According to r2SCAN, tetragonal Mg2Si2Sr (I4/mmm) has a density of 2.83 g/cm^3, a formation energy with respect to competing phases of -5 meV/atom, an E_coh of 3.29 eV/atom and a Fermi-level density of states of 0.22 per eV per atom. At the r²SCAN+rVV10 level, monoclinic Cu2GeSe2Te (Cc) shows a density of 5.88 g/cm^3, a formation energy with respect to competing phases of 11 meV/atom and an E_coh of 3.60 eV/atom. At the r2SCAN level, CsCl-type LiPd shows a density of 7.26 g/cm^3, an E_coh of 3.23 eV/atom and a Fermi-level density of states of 0.285 per eV per atom. At the r2SCAN level, monoclinic HfO5Y2 (C2/c) shows a density of 6.66 g/cm^3 and an E_coh of 7.40 eV/atom. At the r²SCAN+rVV10 level, rhombohedral Bi3InTe6 (R3m) shows a density of 7.35 g/cm^3, a formation energy with respect to competing phases of 11 meV/atom and an E_coh of 2.83 eV/atom. At the r2SCAN level, tetragonal GaNi2Si3 (P-4m2) shows a density of 5.65 g/cm^3, a formation energy with respect to competing phases of -2 meV/atom, an E_coh of 4.74 eV/atom and a Fermi-level density of states of 0.17 per eV per atom. According to r²SCAN+U, triclinic O15PoW4 (P-1) has a density of 7.55 g/cm^3. According to r2SCAN, rhombohedral AsMoSi62 (R3m) has a density of 2.45 g/cm^3, a formation energy with respect to competing phases of 68 meV/atom and an E_coh of 4.61 eV/atom. According to r²SCAN+U, zincblende cobaltous oxide (F-43m) has a density of 5.25 g/cm^3 and a formation energy with respect to competing phases of -69 meV/atom. Measurements on CoO (Fm-3m) find a density of 6.46 g/cm³. According to r2SCAN, triclinic K3OSb (P1) has a density of 2.67 g/cm^3, a formation energy with respect to competing phases of 26 meV/atom and an E_coh of 2.64 eV/atom. At the PBEsol level, orthorhombic BiRh (Cmcm) shows a density of 13.18 g/cm^3, a formation energy with respect to competing phases of 80 meV/atom and a Fermi-level density of states of 0.70 per eV per atom. Experimentally, BiRh (P63/mmc) has a density of 12.5 g/cm³ (powder, 293 K, annealed at 250 C, immersion in CCl4). According to r2SCAN, Cu5SbSiS7 (P1) has a density of 4.41 g/cm^3, a formation energy with respect to competing phases of 38 meV/atom and an E_coh of 3.79 eV/atom. At the r²SCAN+rVV10 level, trigonal Mo4S10Se7Te3Ti3Zr3 (P3) shows a density of 5.00 g/cm^3, an E_coh of 4.99 eV/atom and a Fermi-level density of states of 0.114 per eV per atom. At the r²SCAN+U level, Sr3Cu2Mo4O16 (P-4) shows a density of 4.85 g/cm^3 and a formation energy with respect to competing phases of 67 meV/atom. According to r²SCAN+rVV10, tetragonal AcNbO4 (I41/a) has a density of 7.03 g/cm^3, a formation energy with respect to competing phases of -99 meV/atom and an E_coh of 7.13 eV/atom. According to r2SCAN, orthorhombic LaO3Zr (Pnma) has a density of 6.55 g/cm^3, a formation energy with respect to competing phases of 134 meV/atom and an E_coh of 7.09 eV/atom.